Calculated properties

[r²SCAN] low-density a-InGaZnO4 (ρ = 5.53 g/cm³), O atom (bonded to 2 Ga and 1 Zn; 2.88 Å from the defect) at interstitial H (charge -1; as H on metal; nearest metals Zn at 1.7 Å, In at 1.9 Å, Ga at 3.1 Å, Ga at 3.4 Å and Zn at 3.4 Å) (remark: not checked against measurements; a learned potential made the glass; usually not the lowest form at this charge; without the cell's charged background, about 0.2 eV higher per unit of positive charge; with the core hole its sign may differ): initial-state O 1s binding energy relative to the average for oxygen in the defect-free film = 0.18 eV, initial-state contribution to the O 1s binding energy shift, referenced to the same atom with no defect present = -0.04 eV